Calculated properties

interstitial H near the interface of Al2O3 on In-terminated InP(001), 1.5 Å into the InP from interface 2, the lower cation-terminated (001) face of InP against Al2O3, bonded to 1 P at charge +1, bonded to 2 In at charge -1 by HISS (remark: one site in one model; shallow levels aren't counted) -> lowest-energy charge state over the entire InP bandgap 1 e